Simulation summary

Formula; Symmetry; Functional; Distance between the nearest vanadium and oxygen atoms [Å]; Distance between the nearest neptunium and oxygen atoms [Å]; Distance between the nearest calcium and oxygen atoms [Å]
monoclinic CaNpVO6; C2/c; DFT (r2SCAN); 1.71; 1.84; 2.34